First-principles data

r²SCAN predicts that a vacancy–zinc defect pair (VAs–ZnGa) in CuAu-type InGaAs2 (In and Ga in alternate (001) planes (the real alloy is mostly random), charge 0, atom: As with 1 Zn at 2.39 Å, 1 Ga at 2.45 Å and 2 In at 2.61 Å, 2.4 Å from the defect) (remark: the vacancy's electrons may be shared out unevenly) has a ground-state Bader charge of As of -0.72 e and a Bader charge difference Δq of As (defective minus pristine crystal) of -0.03 e.
r²SCAN predicts that a vacancy–sulfur defect pair (VO–SO) in B4 zinc oxide (Cs-symmetric defect, net charge 0) has an interatomic distance d_S–Zn from the defect S, averaged over 4 adjacent Zn atoms of 2.257 Å and a total magnetic moment (spin contribution) of 0 μB.